In the lab, SiO2 (amorphous) shows a mean surface energy of 0.259 J/m² (296 K, surface in air, HF solution calorimetry). Calculations on the (110) face of orthorhombic tridymite (SiO2) (space group C222_1) (film thickness 13.2 Å) with SevenNet-0+D3(BJ) (machine-learned potential) yield a surface energy of 1.85 J/m².
With GGA-PBE, we obtain for NbTaP2(100) (space group Imm2) (film thickness 6.6 Å) (remark: doubtful: it includes the strain energy of another functional's geometry) a surface energy of 2.72 J/m².